Within r2SCAN-L, a Li_i^{0} center in ordered Cd0.875Zn0.125S (space group Imm2, #44) (32-atom cell, from the pure elements) (remark: doubtful: it includes the strain energy of another functional's geometry) is found to have a formation energy of -0.48 eV. Within PET-MAD-S 1.6 (machine-learned potential), a V_Zr^{0} center in ZrRh2Cu (space group Fm-3m, #225) (32-atom cell, from the pure elements) is found to have a formation energy of 4.36 eV.